Simulation summary

Ca4CuAg3Te4F4 [#121] by SOGGA11-X (remark: doubtful: it includes the strain energy of another functional's geometry) -> mixing energy relative to CaCuTeF and CaAgTeF in the P4/nmm structure 9.508 meV per atom